Within r2SCAN, Cr₂NiS₄ (space group #12) is found to have a ρ of 4.28 g/cm3 and a decomposition energy ΔEd (compound minus competing phases) of 11 meV per atom. The (101) surface of La3Pd5Si (space group Imma) was studied in r2SCAN, where its work function Φ equals 2.69 eV. Within r2SCAN, BiPbPd₂ (space group #8) is found to have a formation energy per atom of -0.28 eV per atom. Pt₃Sc₂Ti (space group #71) was studied in the RPA on formation and cohesion (on r²SCAN's orbitals), where its atomisation energy per atom within the random phase approximation (RPA) equals 6.02 eV per atom. Within HSE06+D3, Bi₄Sb₂Se₃ (space group #164) is found to have a total magnetic moment per atom of 0.00 μB/atom. Within r2SCAN, Hf₅Hg₃ (103) (space group #123) is found to have a work function Φ of 4.19 eV. Within r2SCAN, interstitial N in ThSi2-type YSi2 (space group I41/amd) is found to have a N binding energy (one added atom) of 0.44 eV, a change in cell volume induced by one extra nitrogen atom of 3.5 Å³ and a Δμ_tot of the cell upon incorporation of a single N atom of 0.00 μB. Within r2SCAN, Co₃Ga₉Y₂ (space group #63) is found to have an atomic volume of 15.4 Å^3/atom. CsO₂Sm (space group #194) was studied in r2SCAN, where its bulk modulus B equals 81 GPa. Within r²SCAN+rVV10, Al₂MgS₂Se₂ (0001) (space group #166) is found to have an ionization potential of 5.85 eV. Al₇IrO₄₈Y₂₄ (space group #1) was studied in r2SCAN, where its atomic volume equals 13.1 Å^3/atom. Ag4CdGe2S7 (space group Cc) (no spin) was studied in r²SCAN+rVV10, where its crystal binding energy relative to isolated atoms equals 3.46 eV per atom. The (100) surface of Zr5Si2Te2 (space group Cmce) was studied in RPBE, where its hydrogen adsorption energy calculated with the RPBE functional equals -0.51 eV. orthorhombic perovskite CoO₃Y (100) (no spin) was studied in r2SCAN, where its E_surf equals 1.78 J m⁻². Within HSE06, Cu2GaS3 (space group Cc) is found to have a total magnetic moment per atom of 0.14 μB/atom. BeO₃Zn₂ (space group #36) was studied in HSE06, where its calculated band gap Eg equals 3.94 eV.